Simulation summary

We ran RPBE//rev-vdW-DF2 on an adlayer of 1,5-cyclooctadiene on the Ru(0001) surface (1.59 nm² cell, cod: 1,5-cyclooctadiene) (remark: not checked against measurements; lies above a mixture of thinner and denser layers in rev-vdW-DF2) and found that its average adsorption energy per adsorbate at a coverage of 2.5 nm⁻² (negative if bound) is 0.32 eV.